DFT results

When a Ga atom (bonded to 4 O; 3.79 Å from the defect) at an O vacancy (charge 0; the missing O was bonded to 1 Ga and 2 Zn; nearest metals Ga at 1.5 Å, Zn at 1.6 Å, Zn at 1.8 Å, Zn at 2.9 Å and Zn at 3.8 Å) in a-GaZnO (Ga:Zn = 1:1) is calculated with HSE06 on r2SCAN geometries (remark: such values missed their lab check; a learned potential made the glass), the ⁷¹Ga NMR quadrupolar coupling parameter C_Q is 15.8 MHz.

When the reaction Ru(dmpd)2* → Ru(dmpd)* + dmpd* on Ru(10-15) precovered with 5.9 O per nm² (1.69 nm² cell, dmpd: 2,4-dimethylpentadienyl) is calculated with harmonic transition-state theory on r2SCAN+rVV10//rev-vdW-DF2 (remark: the same calculation in rev-vdW-DF2 missed its lab check on clean surfaces' barriers; the layer rearranges into a higher form than its reference, and a lower one may exist; the search may have missed a lower arrangement of the layer; only an estimate, as no saddle converged; may be too fast, as any rise to the separated fragments isn't counted; DFT didn't follow the whole path), the log10 of the forward rate constant in s⁻¹ at 200 °C is 6.7, the log10 of the forward rate constant in s⁻¹ at 300 °C is 8.1, the log10 of the forward rate constant in s⁻¹ at 400 °C is 9.0 and the log10 γ (reaction probability per gas-phase collision with the surface, no blocking by the layer, 300 °C) is 0.0.

When a short-circuited W(110)/ZrO2(001)/W(110) capacitor with a polar Pca2_1 film (8 cation planes thick, bcc W strained to fit the film, abrupt single-domain model, polarization counted from cubic fluorite, with 1/2 O added for each outermost cation at its top interface, polarized toward the top interface) is calculated with TASK on r2SCAN+rVV10 geometries (remark: not checked against measurements), the out-of-plane electric field Ez inside the film (negative if antiparallel to P) is -1.6 MV/cm.

We ran DFT (r2SCAN) on an In atom (bonded to 6 O at 2.15 to 2.49 Å) in amorphous In2O3 (defect-free, quenched sample 6) (remark: such values missed their lab check, which had only other elements; a learned potential made the glass) and found that its indium-115 quadrupolar coupling C_Q is 167 MHz and its quadrupolar asymmetry parameter ηQ is 0.76.

We ran DFT (PBEsol) on randomly placed Nb atoms on Ti sites in TiSi2 (Fddd) (11.9 per 100 lattice sites, or 36% of the Ti sites) and found that its atomic RMSD from ideal lattice sites is 0.03 Å and its maximum principal strain across cells, referenced to the volume-matched perfect crystal, with an uncertainty of up to 2 percentage points is 0.2 %.

When Fe diffusing interstitially in wurtzite ZnO (path: the lowest for long-range travel within one plane, charge +2) is calculated with DFT (r2SCAN) (remark: a rival form or path lies close; not checked against measurements), the migration volume ΔVm = ∂Em/∂P is 2.9 Å3.

We ran PBEsol on HSE06 geometries on a Ru-for-Ga substitution (Ru_Ga) in zinc-blende GaP (F-43m) (charge -1, spin 1, about C3v symmetry, nucleus: Ru with 4 P at 2.27 to 2.32 Å, part of the defect and with the most spin) (remark: not checked against measurements; the ground state is unsure) and found that its ¹⁰¹Ru quadrupole coupling constant CQ is 157 MHz.

When S on N's site next to Sc on Ga's site in wurtzite GaN (P63mc) (charge +1, C3v symmetry, local vibrational mode: the highest of 2, 2-fold degenerate, in a phonon gap) is calculated with PBEsol at r2SCAN's lattice (remark: its lab check passed, but had no case like this), the harmonic vibrational frequency is 383 1/cm.

When an ordered monolayer of the phosphonic acid C10H6F17O3P (R-PO(OH)2 → RPO3* + H2, R = 1H,1H,2H,2H-perfluorodecyl) on bare (110)-oriented NiAl surface (3.46 molecules per nm², 2 per cell) is calculated with rev-vdW-DF2, the n(gauche) for the tail bonds is 0 per cell, the mean molecule–substrate bond count is 3.5 per molecule, the mean molecule–substrate oxygen–aluminum bond distance is 1.89 Å and the bond length between the molecule's anchoring O atom and the substrate Ni is 2.17 Å.

When Rh on Si's site in 4H-SiC (P63mc) (4H polytype, charge -2, spin 3/2, on the hexagonal site of Si, about C3v symmetry, nucleus: C with 4 Si at 1.86 to 1.91 Å, 4.77 Å from the atom with the most spin, mean of 9 alike) is calculated with DD-PBE0 on HSE06 geometries, the A_iso(¹³C) is 6.23 MHz, the b(¹³C) (where A∥ = a + 2b) is 0.75 MHz and the integrated spin magnetization in the atom's Voronoi volume is 0.020 electrons.

When a bilayer of HfSSe (Se-Hf-S from the bottom) on HfS2 with its upper layer shifted 1/6 of the cell's long diagonal from AbC CaB stacking (sites lettered from the bottom, anions in capitals, strained to a common lattice, AbC AbC is at 1/3) is calculated with r2SCAN+rVV10 (remark: not checked against measurements), the ΔE relative to AbC AbC stacking is 48.22 meV per unit cell, the interlayer distance between facing atomic planes is 3.427 Å and the electrostatic potential difference (vacuum above minus vacuum below) is 45.0 mV.

When an O atom (bonded to 2 Ga and 1 Zn; 3.43 Å from the defect) at an O vacancy (charge 0; the missing O was bonded to 2 Ga and 1 Zn; nearest metals Ga at 1.6 Å, Ga at 1.9 Å, Zn at 2.6 Å, Ga at 3.0 Å and Ga at 3.1 Å) in amorphous In-Ga-Zn oxide (In:Ga:Zn = 1:2:1) is calculated with HSE06 on r2SCAN geometries (remark: such values missed their lab check; a learned potential made the glass), the C_Q(¹⁷O) is 5.70 MHz.